First-principles data

Calculations on orthorhombic MoPtGe (space group Pnma) with DFT-PBEsol yield a volume of 15.0 Å3/atom.

Calculations on cubic MgLa₃Ru (space group Pm-3m) ((001) in-plane biaxial strain of +1%, no out-of-plane cell relaxation) with DFT-HSE06 yield a DOS within ~0.2 eV of EF of 0.595 states/eV per atom.

With DFT-HSE06, we obtain for tetragonal Be₈CoIrAl₂ (space group P-4m2) (remark: doubtful: the k-points may have missed a band edge, or a crossing of bands) a computed band gap of 0.75 eV.

With DFT-PBEsol, we obtain for C15 PuPt₂ a net spin moment of 1.71 Bohr magnetons per atom.

With DFT-HSE06, we obtain for rhombohedral BaLi₄P₂ (space group R-3m) a formation energy of -0.90 eV atom⁻¹.

Calculations on SiH3Cl (space group Cmc21) with rVV10 yield a me* of 0.65 m₀.

With DFT-r2SCAN, we obtain for K2CdTiO4 (space group I-4) (+3.38% shear strain between [001] and [110]) (remark: doubtful) a hole eff. mass (directional harmonic avg.) of 5.134 m₀.

With DFT-r2SCAN, we obtain for FeNi3S4 (space group P-43m) (+3% biaxial strain in the (001) plane) a net spin moment of 0.04 Bohr magnetons per atom.